Computed values

Within transition-state theory on ωB97M-V//r²SCAN+rVV10, bis(tert-butylimido)bis(dimethylamido)molybdenum adsorbed on a full inhibitor layer of acetic acid (bound by AcOH + OH* → C2H3O2* + H2O; 3.4 per nm²), less one molecule per cell, on non-crystalline SiO₂ with 4.1 surface OH groups per square nanometer (1.45 nm² supercell) (remark: not checked against measurements; one patch of a glass that a learned potential made; the slab has a lower form; with estimated vibrations) is found to have an activation energy for molecular desorption from the Arrhenius equation at 250 °C of 0.95 eV, a decadic logarithm of the molecular desorption rate constant in s⁻¹ at 150 °C of 8.4, a decadic logarithm of the molecular desorption rate constant in s⁻¹ at 250 °C of 10.6 and a decadic logarithm of the molecular desorption rate constant in s⁻¹ at 350 °C of 12.0.